Calculated properties

Calculations on Mn incorporated on the Ga sublattice paired with P incorporated on the N sublattice (Mn(Ga)–P(N)) in GaN (charge +2, C3v symmetry, local vibrational mode: the highest of 2, mainly a stretch of Mn-P, in a phonon gap) with r²SCAN (remark: its lab check passed, but had no case like this) yield a harmonic vibrational wavenumber of 461 cm⁻¹.

With RPBE//rev-vdW-DF2, we obtain for the reaction ZrCpCl3(g) + 2 SiH3CH3(g) → ZrSi2(s) + CpH(g) + 2 CH4(g) + 3 HCl(g) (remark: this method missed its lab check, putting depositions too far uphill) a ΔE_rxn (electronic) of 2.74 eV, a free energy change of the reaction at 200 °C, 1 bar of each gas of 1.22 eV, a free energy change of the reaction at 300 °C, 1 bar of each gas of 0.89 eV and a free energy change of the reaction at 400 °C, 1 bar of each gas of 0.56 eV.

Calculations on the etch step COF2(g) → COF (on 1 Hf and 1 O) + F (on 2 Hf), with the surface's O-Hf formed, and Hf-O and O-Hf parted (COF2 breaking its C-F bond) on bare a-HfO2 (1.19 nm² surface cell) with HSE06-D3(BJ)//r2SCAN+rVV10 (remark: not checked against measurements; one patch of a glass that a learned potential made) yield an E_ads before reaction (negative = bound) of -1.00 eV and a reaction energy referenced to the separated reactants of -2.84 eV.

With harmonic transition-state theory on RPBE//rev-vdW-DF2, we obtain for SiH2Cl2* → SiHCl2* + H* on Cl-precovered, Si-terminated tetragonal WSi2(112) (8.0 Cl/nm²) (surface cell area 1.24 nm²) (remark: the surface itself rearranges; the layer rearranges into a lower form than its reference; the layer has a lower arrangement that the search missed; counts from the reactant's rearranged layer; the top may be too high, as its layer is in a higher form than the reactant's; may include a further rebuilding of the surface; the reactant is unbound in this method, so this means little) a log10(k_f/s⁻¹) at 200 °C of -19.9, a log10(k_f/s⁻¹) at 300 °C of -14.4 and a log10(k_f/s⁻¹) at 400 °C of -10.5.